Computed values

hybrid DFT (HSE06) predicts that a silver atom occupying a zirconium lattice site in m-zirconia (in its lowest form at each charge) (remark: the supercell may bias an open shell's anisotropy; not checked against measurements) has a lowest principal elastic dipole moment at charge -2 and EF = Ev (positive sign: defect expands the lattice) of 1.4 eV, a second-largest principal value of the elastic dipole tensor Pij at q = -2 with the Fermi level at the valence band edge (positive sign for expansion) of 10.2 eV and a maximum principal elastic dipole, charge -2, EF − E_VBM = 0 (positive for expansion) of 15.7 eV.